First-principles data

When Au2O3Se3S in P-1, no. 2 is calculated with r2SCAN+rVV10, the average volume per atom is 19.4 Å^3/atom. When Ca4SrSi2 in Pnma, no. 62 is calculated with DFT-r2SCAN, the density is 2.30 g/cm3, the energy relative to competing phases is 136 meV per atom, the cohesive energy E_c is 3.11 eV/atom and the density of states at the Fermi energy is 0.18 per eV per atom. We ran DFT-HSE06 on Mg4Te3S in Amm2, no. 38 and found that its computed band-gap energy is 2.54 eV. When MnPr2TlTe5 in P1, no. 1 is calculated with DFT-r2SCAN, the formation energy per atom is -1.16 eV/atom. We ran DFT-r2SCAN on the (20-21) facet of AlSi2C2N in P63mc, no. 186 (remark: may be polar) and found that its surface energy is 2.90 J/m². We ran DFT-r2SCAN on TiHfScMgO6 in R3, no. 146 and found that its average volume per atom is 11.3 Å^3/atom. We ran r2SCAN+U+rVV10 on TiPb3O4 in R3m, no. 160 and found that its density is 8.61 g/cm3, its energy relative to competing phases is 177 meV per atom and its density of states at the Fermi energy is 0.10 per eV per atom. We ran r2SCAN+rVV10 on MoYSbO7 in P-1, no. 2 and found that its computed band-gap energy is 2.29 eV. We ran DFT-r2SCAN on CaCd2Br6 in P-31m and found that its density is 4.53 g/cm3, its energy relative to competing phases is 35 meV per atom and its cohesive energy E_c is 2.80 eV/atom. We ran r2SCAN+rVV10 on IrN2O7 in P1, no. 1 and found that its formation energy per atom is -0.41 eV/atom. When Pb2SbBr in R-3m, no. 166 is calculated with r2SCAN+rVV10, the average volume per atom is 33.0 Å^3/atom. When Au2TiSi in Pnma is calculated with DFT-r2SCAN, the net magnetic moment μ is 0.00 μB per atom.